First-principles data

| compound | system | theory | remark | result |
|---|---|---|---|---|
| NO adsorbed on the Mo(110) surface | - | rev-vdW-DF2 | - | shortest bond from adsorbate N to surface Mo 1.98 Å; shortest bond from adsorbate O to surface Mo 2.05 Å; N-O bond length within the adsorbate 1.48 Å |
| NMe3 adsorbed on bare β-Mo2N(001) | intact molecule, surface coverage 0.69 nm^-2 | r2SCAN+rVV10 | the surface is metastable, as it has a lower form | shortest bond from adsorbate N to surface Mo 2.37 Å; largest change in C-N bond length on adsorption 0.029 Å |